{"compound": "reaction O2* → 2 O* on Ru(0001) precovered with 2.0 tmm per nm²", "system": "1.02 nm² cell, tmm: trimethylenemethane", "method": "rev-vdW-DF2", "remark": "this method missed its lab check on clean surfaces' barriers; any barrier to entering the layer is left out; no saddle, as the path falls straight to the products; the top lies below the separated reactants or products", "highest energy on the proposed pathway, relative to the vapour-phase reactant [eV]": -2.48}
{"compound": "SiI3CH3(ads) → SiI2CH3(ads) + I(ads) on the Mo(110) surface", "method": "r2SCAN+rVV10//rev-vdW-DF2", "remark": "the same calculation in rev-vdW-DF2 missed its lab check; it probably has a faster way to split; no saddle, as the path falls straight to the products; a reactant or product has no intact minimum; further bonds break past the saddle", "highest energy on the proposed pathway, relative to the vapour-phase reactant [eV]": -1.29}
{"compound": "Ir(CH2CHCH2)3(ads) → Ir(CH2CHCH2)2(CH2CHCH)(ads) + H(ads) on the Ir(111) surface", "method": "RPBE//rev-vdW-DF2", "remark": "the barrier may be too low, as DFT didn't follow the whole path; no saddle, as the path falls straight to the products", "highest energy on the proposed pathway, relative to the vapour-phase reactant [eV]": 1.07}